Computed values

one Br atom on free-standing graphene with a six-atom hole (one ring) whose 6 rim atoms each carry one H was studied in transition-state theory on rev-vdW-DF2 on r2SCAN+rVV10 geometries (remark: not checked against measurements; the atom probably desorbs more easily than it passes; rough, by a factor of ten or more; no tunnelling), where its log₁₀(k/s⁻¹) for through-sheet barrier crossing from the landing site at 25 °C equals -26.7 and its log₁₀(k/s⁻¹) for through-sheet barrier crossing from the landing site at 400 °C equals -5.4. Within transition-state theory on rev-vdW-DF2 on r2SCAN+rVV10 geometries, one Cl atom on free-standing monolayer 1H-MoS2 with O in place of one S of the upper face (remark: not checked against measurements; bonds of the sheet break open; new bonds form within the sheet; the atom probably desorbs more easily than it passes; rough, by a factor of ten or more; no tunnelling) is found to have a log10 k in s⁻¹ for penetration from the landing site, arrival from above, 25 °C of -106.4 and a log10 k in s⁻¹ for penetration from the landing site, arrival from above, 400 °C of -40.9.